First-principles data

Compound  Case  Functional  Remark  Result
gas-phase reaction Ta2F10 → 2 TaF5  -  RPBE//PBE0-D3(BJ)  not checked against measurements  dissociation enthalpy at 298 K 25.7 kJ/mol
the gas-phase reaction [InCl2(OEt)]2 → 2 InCl2(OEt)  -  ωB97M(2)//PBE0-D3(BJ)  not checked against measurements  dissociation enthalpy at 298 K 247.9 kJ/mol
gas-phase reaction [Ca(NEt2)2]2 → 2 Ca(NEt2)2  -  r2SCAN-D4//PBE0-D3(BJ)  not checked against measurements  dissociation enthalpy at 298 K 223.8 kJ/mol
the gas-phase reaction [Li(OEt)]2 → 2 Li(OEt)  -  r2SCAN-D4//PBE0-D3(BJ)  not checked against measurements  dissociation enthalpy at 298 K 236.7 kJ/mol
gas-phase reaction [Lu(NEt2)3]2 → 2 Lu(NEt2)3  -  PBE0-D3(BJ)  not checked against measurements  dissociation enthalpy at 298 K 240.7 kJ/mol; reaction entropy at 298 K and 1 bar 245 J/(mol K)
the gas-phase reaction [NbCl5]2 → 2 NbCl5  -  CCSD(T)//PBE0-D3(BJ)  not checked against measurements  dissociation enthalpy at 298 K 62.2 kJ/mol
gas-phase reaction [AlH2(SMe)]2 → 2 AlH2(SMe)  -  ωB97M-V//PBE0-D3(BJ)  not checked against measurements  dissociation enthalpy at 298 K 180.6 kJ/mol; Gibbs energy of reaction at 298 K and 1 bar 125 kJ/mol; Gibbs energy of reaction at 500 K and 1 bar 86 kJ/mol; Gibbs energy of reaction at 700 K and 1 bar 48 kJ/mol
the gas-phase reaction [InCl2(OH)]2 → 2 InCl2(OH)  -  CCSD(T)//PBE0-D3(BJ)  not checked against measurements  dissociation enthalpy at 298 K 223.8 kJ/mol
the gas-phase reaction Ru2O2F8 → 2 RuOF4  -  PBE0-D3(BJ)  not checked against measurements  dissociation enthalpy at 298 K 14.5 kJ/mol; reaction entropy at 298 K and 1 bar 135 J/(mol K)
the gas-phase reaction [Mg(Me-amd)2]2 → 2 Mg(Me-amd)2  Me-amd: N,N'-dimethylacetamidinato  PBE0-D3(BJ)  not checked against measurements  dissociation enthalpy at 298 K 131.3 kJ/mol; reaction entropy at 298 K and 1 bar 212 J/(mol K)
gas-phase reaction [Ca(Me-amd)2]2 → 2 Ca(Me-amd)2  Me-amd: N,N'-dimethylacetamidinato  PBE0-D3(BJ)  not checked against measurements  dissociation enthalpy at 298 K 176.0 kJ/mol; reaction entropy at 298 K and 1 bar 187 J/(mol K)
the gas-phase reaction [BMe2(OtBu)]2 → 2 BMe2(OtBu)  -  r2SCAN-D4//PBE0-D3(BJ)  not checked against measurements  dissociation enthalpy at 298 K 14.1 kJ/mol
the gas-phase reaction [Y(vinyl)3]2 → 2 Y(vinyl)3  -  ωB97M-V//PBE0-D3(BJ)  not checked against measurements  dissociation enthalpy at 298 K 205.7 kJ/mol; Gibbs energy of reaction at 298 K and 1 bar 141 kJ/mol; Gibbs energy of reaction at 500 K and 1 bar 98 kJ/mol; Gibbs energy of reaction at 700 K and 1 bar 58 kJ/mol
gas-phase reaction [GaH2(OMe)]2 → 2 GaH2(OMe)  -  ωB97M(2)//PBE0-D3(BJ)  not checked against measurements  dissociation enthalpy at 298 K 189.1 kJ/mol
the gas-phase reaction [AlH2(NH2)]2 → 2 AlH2(NH2)  -  ωB97M(2)//PBE0-D3(BJ)  not checked against measurements  dissociation enthalpy at 298 K 233.6 kJ/mol
gas-phase reaction [Ca(OMe)2]2 → 2 Ca(OMe)2  -  ωB97M-V//PBE0-D3(BJ)  not checked against measurements  dissociation enthalpy at 298 K 232.6 kJ/mol; Gibbs energy of reaction at 298 K and 1 bar 189 kJ/mol; Gibbs energy of reaction at 500 K and 1 bar 157 kJ/mol; Gibbs energy of reaction at 700 K and 1 bar 124 kJ/mol
gas-phase reaction [Ga(OSiMe3)3]2 → 2 Ga(OSiMe3)3  -  r2SCAN-D4//PBE0-D3(BJ)  not checked against measurements  dissociation enthalpy at 298 K 238.5 kJ/mol
gas-phase reaction [Ge(NH2)2]2 → 2 Ge(NH2)2  -  PBE0-D3(BJ)  not checked against measurements  dissociation enthalpy at 298 K 82.5 kJ/mol; reaction entropy at 298 K and 1 bar 185 J/(mol K)
gas-phase reaction Sc2Cp4Cl2 → 2 ScCp2Cl  -  rev-vdW-DF2//PBE0-D3(BJ)  not checked against measurements  dissociation enthalpy at 298 K 146.7 kJ/mol
gas-phase reaction [LaPh3]2 → 2 LaPh3  -  ωB97M(2)//PBE0-D3(BJ)  not checked against measurements  dissociation enthalpy at 298 K 298.0 kJ/mol
gas-phase reaction [In(nPr)3]2 → 2 In(nPr)3  -  PBE0-D3(BJ)  the dimer is a loose pair  dissociation enthalpy at 298 K 29.4 kJ/mol; reaction entropy at 298 K and 1 bar 193 J/(mol K)
gas-phase reaction [AlCl2(OAc)]2 → 2 AlCl2(OAc)  -  ωB97M-V//PBE0-D3(BJ)  not checked against measurements  dissociation enthalpy at 298 K 151.3 kJ/mol; Gibbs energy of reaction at 298 K and 1 bar 93 kJ/mol; Gibbs energy of reaction at 500 K and 1 bar 51 kJ/mol; Gibbs energy of reaction at 700 K and 1 bar 9 kJ/mol
the gas-phase reaction [ScH3]2 → 2 ScH3  -  CCSD(T)//PBE0-D3(BJ)  not checked against measurements  dissociation enthalpy at 298 K 264.6 kJ/mol
gas-phase reaction [BeI2]2 → 2 BeI2  -  CCSD(T)//PBE0-D3(BJ)  not checked against measurements  dissociation enthalpy at 298 K 90.3 kJ/mol
the gas-phase reaction [MgEt2]2 → 2 MgEt2  -  CCSD(T)//PBE0-D3(BJ)  not checked against measurements  dissociation enthalpy at 298 K 117.1 kJ/mol
gas-phase reaction Al2(CH3CH2CH2CH2)2(CH3)4 → 2 Al(CH3CH2CH2CH2)(CH3)2  -  rev-vdW-DF2//PBE0-D3(BJ)  not checked against measurements  dissociation enthalpy at 298 K 75.7 kJ/mol
gas-phase reaction Mo2O2F8 → 2 MoOF4  -  RPBE//PBE0-D3(BJ)  not checked against measurements  dissociation enthalpy at 298 K -8.5 kJ/mol
gas-phase reaction [TaMe5]2 → 2 TaMe5  -  ωB97M-V//PBE0-D3(BJ)  not checked against measurements; the dimer is a loose pair  dissociation enthalpy at 298 K 13.0 kJ/mol; Gibbs energy of reaction at 298 K and 1 bar -28 kJ/mol; Gibbs energy of reaction at 500 K and 1 bar -60 kJ/mol; Gibbs energy of reaction at 700 K and 1 bar -93 kJ/mol
gas-phase reaction [Cd(NH2)2]2 → 2 Cd(NH2)2  -  ωB97M-V//PBE0-D3(BJ)  not checked against measurements  dissociation enthalpy at 298 K 127.1 kJ/mol; Gibbs energy of reaction at 298 K and 1 bar 75 kJ/mol; Gibbs energy of reaction at 500 K and 1 bar 38 kJ/mol; Gibbs energy of reaction at 700 K and 1 bar 0.0 kJ/mol
gas-phase reaction [BEt3]2 → 2 BEt3  -  r2SCAN-D4//PBE0-D3(BJ)  not checked against measurements; the dimer is a loose pair  dissociation enthalpy at 298 K 16.7 kJ/mol
gas-phase reaction [Zr(NEtMe)4]2 → 2 Zr(NEtMe)4  -  ωB97M-V//PBE0-D3(BJ)  not checked against measurements  dissociation enthalpy at 298 K 73.1 kJ/mol; Gibbs energy of reaction at 298 K and 1 bar -13 kJ/mol; Gibbs energy of reaction at 500 K and 1 bar -68 kJ/mol; Gibbs energy of reaction at 700 K and 1 bar -121 kJ/mol
gas-phase reaction [AlH2I]2 → 2 AlH2I  -  ωB97M-V//PBE0-D3(BJ)  not checked against measurements  dissociation enthalpy at 298 K 118.1 kJ/mol; Gibbs energy of reaction at 298 K and 1 bar 68 kJ/mol; Gibbs energy of reaction at 500 K and 1 bar 32 kJ/mol; Gibbs energy of reaction at 700 K and 1 bar -4 kJ/mol